Computed values

otherwise H-passivated (110) surface of Si, band of the Ge-H stretch of GeH bonded to Ge and two Si (one mode per cell) at the reacting site after the step SiH4(g) → SiH3* + H* (at two bonded surface atoms (bare Ge and bare Ge)), 1.3 nm² surface cell | rev-vdW-DF2 (remark: the product may have lower forms) | average length of the stretching bonds: 1.557 Å
α-cristobalite SiO2(101) with 4.9 single silanols per nm², band of the O-H stretch of hydrogen-bonded OH bonded to Si (one mode per cell) at the reacting site after the step Hf-O-H* + SiH3(NiPr2) → Hf-O-SiH3* + HNiPr2 (earlier: HfCl4 binds at O-H and loses Cl as HCl, then H2O replaces the grafted group's Cl with OH, releasing HCl (three times)), 1.6 nm² cell | GGA-PBEsol (remark: the product may have lower forms) | average length of the stretching bonds: 1.001 Å
β-Si3N4(0001) covered with NH2 (6.0 nm⁻²) and NH (6.0 nm⁻²), band of the Hf-N stretch of NH2 bonded to Hf (mixed with the rock of NH2 bonded to Hf and Si; motion of the slab's own bonds; one mode per cell) at the reacting site after the step N-HfCl3* + NH3 → N-HfCl2(NH2)* + HCl (earlier: HfCl4 binds at N-H and loses Cl as HCl), 1.5 nm² surface cell | r2SCAN+rVV10 (remark: the product may have lower forms) | average length of the stretching bonds: 2.108 Å | k∥ (Cartesian, interatomic, along the bond): 11.5 eV/Å²